Within r2SCAN, Ni$_4$PdPt$_4$ in I4/mmm, tetragonal is found to have a real permittivity ε′ at 633 nm of -18 and an optical dielectric constant (imaginary part, 633 nm) of 24.
Ba$_2$Pd$_3$Au in R$\bar{3}$m, rhombohedral was studied in r2SCAN, where its real permittivity ε′ at 633 nm equals 3.6 and its optical dielectric constant (imaginary part, 633 nm) equals 17.
Ta7Nb5 in Immm was studied in r2SCAN, where its real permittivity ε′ at 633 nm equals -3.1 and its optical dielectric constant (imaginary part, 633 nm) equals 9.3.
LaMgIrIn3 in Pmma was studied in r2SCAN, where its real permittivity ε′ at 633 nm equals 2.0 and its optical dielectric constant (imaginary part, 633 nm) equals 28.
Pt$_3$In$_7$ in Im$\bar{3}$m, cubic was studied in r2SCAN, where its real permittivity ε′ at 633 nm equals -1.2 and its optical dielectric constant (imaginary part, 633 nm) equals 25.
Within r2SCAN, Ba2AuAl7 in P4mm is found to have a real permittivity ε′ at 633 nm of -0.45 and an optical dielectric constant (imaginary part, 633 nm) of 26.
Within r2SCAN, TaRh$_5$Zn$_4$ in P4/mmm, tetragonal is found to have a real permittivity ε′ at 633 nm of 0.66 and an optical dielectric constant (imaginary part, 633 nm) of 19.
Ta$_2$NiPd$_6$ in Fmmm, orthorhombic was studied in r2SCAN, where its real permittivity ε′ at 633 nm equals 2.6 and its optical dielectric constant (imaginary part, 633 nm) equals 27.